Calculated properties

compound  symmetry  method  DOS near EF (about ±0.4 eV) [states/eV per atom]
orthorhombic PbZrSi3Ge5  No. 44  DFT (PBEsol)  0.333